ordered Rb₀.₅Na₂.₅As (space group No. 123), temperature: 300
functional: PET-OMAD, anharmonic (SCPH) (on a structure that the potential relaxed and DFT didn't)
lowest static frequency in the superlattice at 300 K by SCPH in a learned potential: -22 cm⁻¹
static frequency of the softest mode that doubles the cell at 300 K by SCPH in a learned potential: -22 cm⁻¹
static frequency of the lowest optical mode at Γ, if it's polar, at 300 K by SCPH in a learned potential: 24 cm⁻¹
anharmonicity σ at 300 K by SCPH in a learned potential: 0.38

KZnSb (space group No. 129), temperature: 300
functional: PET-OMat, anharmonic (SCPH), on a structure that the potential relaxed and DFT didn't
lowest static frequency in the superlattice at 300 K by SCPH in a learned potential: 22 cm⁻¹
static frequency of the softest mode that doubles the cell at 300 K by SCPH in a learned potential: 22 cm⁻¹
anharmonicity σ, with zero-point motion, at 300 K by SCPH in a learned potential: 0.35
vibrational free energy at 300 K by SCPH in a learned potential: -62.9 meV per atom
temperature from which it is stable by SCPH in a learned potential: 0.0 K
anharmonicity σ, without zero-point motion, at 300 K by SCPH in a learned potential: 0.34